Computed values

Within a search for hops corrected in HSE06 (with a learned potential, which alone relaxed some or all structures), CaMnSi2O6 (C2/c) is found to have an energy barrier for interstitial hydrogen migration in three dimensions with the HSE06 hybrid functional of 0.93 eV.